Crystal  Space group  System  Method  Remark  Result
Ru(0001), with a full layer of H in fcc hollows  -  surface Ru atom (bonded to 3 H and 9 Ru, and to In of the adsorbate; 0.1 Å above the adsorbate-free surface's top heavy atom) beside intact adsorbed InCl3, coverage 0.99 per nm²  r2SCAN on r2SCAN+rVV10 geometries  -  Bader effective charge of ruthenium in the ground state 0.06 e; Ru Bader charge (core-hole state, incl. hole charge) -0.25 e
single Al atom adsorbed at a close-packed step of Ag(100)  -  -  r2SCAN+rVV10  -  closest Ag contact distance at the base of the step 2.59 Å; Bader charge at the foot of the step 0.95 e; Hirshfeld spin moment, absolute value, at the step's foot 0.00 Bohr magnetons
silica  P3₁21  low-quartz structure, tension ∥ [2-1-10], all other σ_ij = 0  r²SCAN  past the first instability in r2SCAN  minimum phonon frequency over q-points commensurate with a small supercell at a tensile strain of 30% (excluding acoustic modes at Γ, imaginary given as negative) -1.56 THz; minimum phonon frequency over q-points commensurate with a small supercell at a tensile strain of 32.5% (excluding acoustic modes at Γ, imaginary given as negative) -1.76 THz
AuAl2  Fm-3m  B trapped at a vacancy of Al, B next to 7 Al and 1 Au, one Au atom moved from its own site to a site of Al, including the vacancy's formation, B taken from B2H6 with release of H2, removed Al referred to the pure element  r²SCAN  not checked against measurements  energy of solution ΔE_sol (ZPE not included) 2.61 eV; solution energy E_sol including zero-point energy 2.23 eV
O interstitial near the amorphous SiO₂/amorphous InGaZnO₄ interface  -  d = 4.7 Å from interface 1 (a-InGaZnO₄ side), Ga_1In_1O_1 neighbour shell at q = +2, Ga_2In_2 at q = -2  TASK  one site in one model; shallow levels aren't counted; includes a wider rearrangement of the stack; the defect moves or rebonds away from this site  equilibrium charge state for E_F = E_VBM of a-InGaZnO₄ 0.00 e; charge state of lowest formation energy at the conduction band minimum of amorphous InGaZnO₄ -2 e
unsupported 8-cation-layer Hf₀.₅Zr₀.₅O₂ (112) slab cleaved from the tetragonal P42/nmc phase  -  cations ordered in alternating Hf and Zr planes, 1 HCl added to each face of the 37 Å² surface cell, Miller indices for a 3.6 × 3.6 × 5.2 Å cell  one-shot HSE06 on r2SCAN+rVV10 orbitals and geometries  not checked against measurements; it may have no barrier to the lower form; only metastable  γ_surf (mean of both faces, relative to the crystal and free HCl at 0 K) 0.5 J/m²; relative energy ΔE taking the bulk m-phase (P21/c) and isolated HCl at 0 K as zero 262.4 meV per cation
an extra Ga atom in amorphous Ta75Si25  -  relaxed from the largest voids, mean over sites  r²SCAN  a learned potential made the glass  Bader charge of Ga at rest -0.74 e; Bader volume of Ga at its equilibrium site 15.3 Å^3; m_Ga at the local minimum 0 Bohr magnetons; d_NN of Ga at its relaxed site 2.46 Å
Re  P63/mmc  Bi on Re's site at the I2 stacking fault on (0001)  r²SCAN  -  Bader charge of Bi at the site nearest the fault plane 0.18 e; nearest-neighbour distance of Bi at the site closest to the fault plane 2.883 Å; net atomic charge of Bi from Bader analysis, far from the fault 0.11 e; d_NN(Bi) far from the fault 2.835 Å; relaxation volume Ω_rel in the bulk-like region distant from the fault 7.5 Å^3
rutile GeO₂ (P42/mnm) with Mo/(Mo+Ge) = 4.17% (1.5×10²¹ cm⁻³)  -  regularly spaced neutral dopants, constrained to the pristine r2SCAN cell, no SO coupling  LAK on r2SCAN geometries  not checked against measurements  calculated second-lowest majority-spin in-gap impurity band, mean energy above the VBM 1.93 eV; calculated lower band edge of the next-to-lowest majority-spin impurity band in the gap, above E_V 1.91 eV; calculated top of the second-lowest majority-spin impurity band in the band gap, measured from the valence-band maximum 1.96 eV; occupation fraction of the 2nd-lowest majority-spin gap-state band 100 %; localisation on Mo of the next-to-lowest majority-spin impurity band in the gap 70 %; projection of the second-lowest majority-spin in-gap impurity band onto the atoms adjacent to Mo 22 %
HBr adsorbed on bare GaSb(110)  -  coverage 0.63 per nm², intact  ωB97M-V//r2SCAN+rVV10  the same calculation in r2SCAN+rVV10 missed its lab check; at best metastable, as a reacted form is lower in r2SCAN+rVV10  energy of adsorption, negative when adsorption is favorable -0.39 eV
one H substituting for O in amorphous InGaZnO₄  -  avg. over sites  HSE06 + transition-state theory with r2SCAN prefactors  a learned potential made the glass; not checked against measurements; in r2SCAN it would probably ionise first at some sites  log10 of the jump rate in Hz at 100 °C, lowest-barrier H hop between metal neighbours, charge state +1 -11.4; log10 of the jump rate in Hz at 250 °C, lowest-barrier H hop between metal neighbours, charge state +1 -4.3; log10 of the jump rate in Hz at 400 °C, lowest-barrier H hop between metal neighbours, charge state +1 -0.4
gallium nitride  -  Ca_Ga–Mn_Ga pair, charge +1, spin 1, about Cs symmetry, nucleus: Ga with 4 N at 1.93 to 2.07 Å, 3.17 Å from the atom with the most spin  DD-PBE0 on HSE06 geometries  -  ⁶⁹Ga nuclear quadrupole coupling eQV_zz/h 29.7 MHz; Voronoi spin population of the atom 0.007 electrons
Pd at the Σ9 (111)/(-1-15)[1-10] ATGB of fcc Cu  -  solute on the Cu site 1.4 Å away from the interface plane, boundary area of 1.00 nm² per solute atom  r²SCAN  this method missed its lab check  segregation energy ΔE_seg from a bulk Cu substitutional site (negative if bound) -0.17 eV
Y₂O₃ with an amorphous structure  -  one Ar atom  PBE0-D3(BJ) on r2SCAN+rVV10 geometries  not checked against measurements; a learned potential made the glass; in some cells a lower path may be missing, or the gas only turns or shifts at the saddle, or the barrier is only a lower bound for its path, or one of the path's saddles is unconfirmed, so the barrier may be too low, or what the saddle joins is unconfirmed, or the top is approximate, as no saddle converged  activation energy for permeation, from the gas phase to the top of the easiest path through the glass (median of 5 cells) 3.80 eV; median diffusion activation energy E_D (5 cells, maximum along the most favourable pathway through the glass, measured from the most stable site) 2.86 eV
AlN(10-10), with one OH on each top Al and one H on each top N  -  band of the O-H stretch of weakly hydrogen-bonded OH bonded to Al (3 modes per cell) at the reacting site before the step O-H* + Hf(NMe2)4 → O-Hf(NMe2)3* + HNMe2, 0.9 nm² cell  r2SCAN+rVV10  -  average bond length for the stretching mode 0.965 Å; interatomic force constant along the bond axis, from the Cartesian Hessian 48.5 eV/Å²; H···O hydrogen-bond length 2.35 Å
bare W(110)  -  surface W atom (bonded to 10 W, and to 2 C and Ru of the adsorbate; level with the adsorbate-free surface's top heavy atom) beside intact adsorbed (2,4-dimethylpentadienyl)(ethylcyclopentadienyl)ruthenium, coverage 0.88 per nm²  r2SCAN on r2SCAN+rVV10 geometries  partly dissociated, with a bond stretched by over 18%  Bader effective charge of tungsten in the ground state 0.39 e; W Bader charge (core-hole state, incl. hole charge) -0.21 e
amorphous In-Ga-Zn-O (In:Ga:Zn = 1:1:4)  -  O atom (of those within 4 Å) whose 1s level changes most at an O vacancy (charge +2)  LAK with a full core hole on r2SCAN geometries  such values missed their lab check; a learned potential made the glass; some sites include a lasting rearrangement of the glass  O K-edge NEXAFS centroid position (528 to 548 eV, broadened by 1 eV, energy axis calibrated on the experimental ZnO peak, mean of the 5 absorbing sites with a first coordination shell of 1 In, 1 Ga and 1 Zn) 538.41 eV; spectral center of mass of the oxygen K-edge XAS within 528–548 eV, after 1 eV broadening and alignment to the measured ZnO peak, mean over the 4 oxygen sites 4-fold coordinated by zinc 538.46 eV; mean change in the oxygen K-edge X-ray absorption onset energy of the same atom on introducing the defect (24 sites) -0.16 eV; displacement of the oxygen K-edge absorption threshold energy from the same atom's defect-free value, minimum over 24 sites -1.04 eV; highest value over 24 sites of the oxygen K-edge X-ray absorption onset shift, referenced to the same atom without the defect 0.59 eV; O K-edge onset shift std. dev. (1σ, 24 sites) 0.46 eV
amorphous In-Ga-Zn-O (In:Ga:Zn = 1:1:2)  -  Ga atom (bonded to 4 O; 2.70 Å from the defect) at an O vacancy (charge +2; the missing O was bonded to 1 In and 2 Ga; nearest metals Ga at 1.8 Å, In at 2.4 Å, Ga at 2.7 Å, Ga at 3.2 Å and In at 3.6 Å)  r²SCAN  such values missed their lab check; a learned potential made the glass  ⁷¹Ga quadrupole coupling constant (C_Q) 20.0 MHz; quadrupolar asymmetry 0.70
InMe3 adsorbed on fluorinated rutile GeO2(110), with 5.6 terminal F and 5.6 bridging F per nm²  -  coverage 0.93 per nm², reacted: split into InC2H6 (on F) and CH3F (with F from the surface, unbound), 1 In-C bond opened  HSE06-D3//r2SCAN+rVV10  not checked against measurements; depends on the slab's thickness; other products may be lower  reactive adsorption energy from the gas (negative if exothermic) -1.54 eV
single Ta atom on suspended monolayer h-BN with a B monovacancy, 4% biaxial tension applied  -  -  rev-vdW-DF2 on r2SCAN+rVV10 geometries  the same calculation in r2SCAN+rVV10 missed its lab check  binding energy at the most stable site, relative to the free atom (positive = bound) 12.09 eV; energy at the penetration transition state, referenced to the free atom -11.94 eV; most favourable site energy, adatom on the perfect sheet taken as zero -11.10 eV; relative energy of the pass-through transition state (zero: adatom on pristine sheet) -10.95 eV
rutile TiO2 with 1 Sc for Ti and 1 P for Ti in 16 formula units  -  lowest arrangement found, stress-free, space group Fmm2  HSE06 on r2SCAN+rVV10 geometries  not checked against measurements  calculated bandgap 3.3 eV
m-zirconia  -  Ta_Zr–Y_Zr pair, ground-state configuration in each charge state  HSEsol  the supercell may bias an open shell's anisotropy; not checked against measurements  P_min (q = +1, E_F at VBM), lowest principal value of the elastic dipole tensor P_ij (P > 0 for expansion) 0.4 eV; elastic dipole P_mid (intermediate eigenvalue, positive for outward expansion of the crystal), charge +1, E_F = VBM 2.2 eV; highest principal component of the elastic dipole tensor, P_max (charge state +1, Fermi level at the valence band maximum, positive for expansion of the host) 3.9 eV
the reaction CHOH* → CH* + OH* on Ir(111) precovered with 5.8 CH3C per nm²  -  1.03 nm² cell  optB88-vdW//rev-vdW-DF2  not checked against measurements  reaction energy for separately adsorbed reactants and products -0.15 eV
silicon  -  B_Si–Ga_Si pair, spin magnetic moments of 0 and 1 μB in charge states 0 and -1, respectively  HISS + one-dimensional multiphonon theory with HSE06 coupling  the spin is unsure; from an extrapolated curve; near or past the s-wave limit, so it only shows fast capture; such values missed their lab check badly, and real capture can be far faster  direct non-radiative multiphonon capture cross-section for holes at 300 K, defect initially in charge state -1 9.2e-13 cm²